DFT results

formula & space group & case & observed & functional & remark & ionization potential (IP) [eV] \\
\hline
zinc-blende CdSe(110) surface & - & 4.3 Å thick & CdSe (phase not stated): ionisation energy 6.62 eV (single crystal, (110) face, 1x1 surface) & PBEsol & - & 5.71 \\
TaInOBr4 & C2, #5 & ultrathin sheet, 4-layer slab & - & PBEsol & - & 6.16 \\
Mo3W2S10 & Cm, #8 & ultrathin sheet, 2-layer slab & - & HISS+SOC & doubtful & 6.04 \\
HfTeSe4 & - & ultrathin sheet & - & r²SCAN+rVV10 & - & 5.80 \\
HfSr2Te4(100) surface & Pbam, #55 & 8.2 Å thick & - & r2SCAN & - & 4.75 \\
AgHg2AlSe4 & I-42m & (100) surface, 12.0 Å film & - & rMS-RPBEl & - & 5.94 \\
FeGeOSe & Pca21, #29 & ultrathin sheet, layer count 1 & - & HSE06 & not the ground state & 5.18 \\
ZnMg2O3 & - & film, in (001) orientation,, around 13 Å thick, {100} surface in the parent cubic setting & - & HSE12s & - & 5.93 \\
Ba2CN2I2 & C2/m & (010) surface, 4.7 Å film & - & HSE06 & - & 5.94 \\
CaKAs(100) surface & P4/nmm, #129 & 10.1 Å thick & - & r²SCAN+D3(BJ) & - & 3.31 \\
KN3(10-10) surface & R-3m, #166 & 10.7 Å thick & - & mBEEF & - & 4.18 \\
BaMgS2 & Pmmn & (010) surface, 12.5 Å film & - & mBEEF & - & 4.98 \\
Nb2Mg2O7(010) surface & C2/m, #12 & 13.1 Å thick & - & r2SCAN & - & 7.34 \\
CsRbAuCl & R3m & (11-20) surface, 14.4 Å film & - & sX-LDA & - & 4.53 \\
Cd2MgO3(010) surface & Cc, #9 & 15.6 Å thick & - & HISS & - & 6.97 \\
TlAgO2(11-20) surface & R-3m, #166 & 5.1 Å thick & - & r2SCAN & - & 5.42 \\
Ag2SrSeTe(11-20) surface & P3m1, #156 & 6.8 Å thick & - & PBEsol & - & 4.30 \\
RuPS(001) surface & P21/c, #14 & 10.8 Å thick & - & MVS & - & 5.44 \\
RhNaS2(10-10) surface & P-3m1, #164 & 9.3 Å thick & - & r2SCAN & - & 4.95 \\
Zn2Hg2MgSe5(100) surface & I-4m2, #119 & 8.3 Å thick & - & r2SCAN & - & 5.76 \\
Sn3S2Se4 & C2/m, #12 & ultrathin sheet, 2-layer slab & - & HSE06@PBE & - & 6.55 \\
Li6S2Se(101) surface & I4/mmm, #139 & 11.9 Å thick & - & HSE06 & - & 5.70 \\
Bi2FeF8(010) surface & C2/m, #12 & 3.7 Å thick & - & HISS & - & 7.11 \\
GeSb2Te4 & Pbam, #55 & ultrathin sheet, 2-layer slab & - & TASK & - & 4.15 \\